| Formula | Case | Method | Result |
|---|---|---|---|
| pre-reaction complex of the gas-phase protolysis Ga(CH3)2F + HF → Ga(CH3)F2 + CH4 | total electron spin 0 | ωB97X-D3(BJ) | Ga-C distance (bond that the reaction breaks) 1.95 Å; Ga-C Mayer bond order (bond that the reaction breaks) 1.07; H-F distance (bond that the reaction breaks) 0.98 Å; H-F Mayer bond order (bond that the reaction breaks) 0.80; Ga-F distance (bond that the reaction forms) 2.27 Å; Ga-F Mayer bond order (bond that the reaction forms) 0.24 |
| pre-reactive complex in the gas-phase reaction of Ga(CH3)3 with (CH3)3CNH2 forming Ga((CH3)3CNH)(CH3)2 and CH4 | total electron spin 0 | ωB97X-D3(BJ) | Ga-C distance (bond that the reaction breaks) 2.00 Å; Ga-C Mayer bond order (bond that the reaction breaks) 1.00; H-N distance (bond that the reaction breaks) 1.02 Å; H-N Mayer bond order (bond that the reaction breaks) 0.96; Ga-N distance (bond that the reaction forms) 2.18 Å; Ga-N Mayer bond order (bond that the reaction forms) 0.37 |
| GaH2(CH3) + SiH4 → GaH3 + SiH3CH3 (gas-phase ligand exchange) | - | ωB97X-D3(BJ) | Ga-C distance (reacting bond in the first reactant) 1.96 Å; Ga-C Mayer bond order (reacting bond in the first reactant) 1.04; Hirshfeld charge on the Ga in the first reactant 0.43 e; Si-H distance (reacting bond in the second reactant) 1.48 Å; Si-H Mayer bond order (reacting bond in the second reactant) 0.96; Hirshfeld charge on the Si in the second reactant 0.29 e |